DFT results

[transition-state theory on HSE06-D3(BJ)//r2SCAN+rVV10] amorphous SiO2 with 4.1 OH per nm², carrying the product of O-H* + Mo(PhEt)2 → O-Mo(PhEt)(PhEt·H)*, reaction Mo(PhEt)(PhEt·H)* + H2 → MoH(PhEt)* + PhEt·H2, 1.45 nm² surface unit cell, gas-phase pressure of 10 Pa (remark: not checked against measurements; a lower path may exist; one patch of a glass that a learned potential made; the precursor's own reaction is doubtful; the slab has a lower form; with estimated vibrations): log10 of the net rate per site in s⁻¹, ignoring competing reactions (150 °C) = -10.4, log10 of the net rate per site in s⁻¹, ignoring competing reactions (250 °C) = -6.9, log10 of the net rate per site in s⁻¹, ignoring competing reactions (350 °C) = -4.6, log10 of the net rate per site in s⁻¹, ignoring competing reactions (450 °C) = -3.0